Calculated properties

Calculations on the etch step (*O)SiF3 + H2O(g) + H2O(g) → *OH + H2O(g) + SiF3(OH)(g) (H2O breaking the last Si-O back bond, with a second H2O as the proton's relay; once the site has reacted with 2 HF) on α-cristobalite SiO₂(101) at a single-silanol coverage of 4.9 groups/nm² (simulation cell of 1.63 nm²) with HSE06-D3(BJ)//r2SCAN+rVV10 with a CCSD(T) cluster correction (remark: r2SCAN+rVV10 missed its lab check on barriers; a higher saddle may lie on the way; the saddle covers only a later part of the step) yield an activation barrier (from the adsorbed state) of 1.29 eV, a transition-state energy (relative to the separated reactants) of -0.02 eV and an overall barrier (largest rise from any state to a later one, desorption included) of 1.56 eV.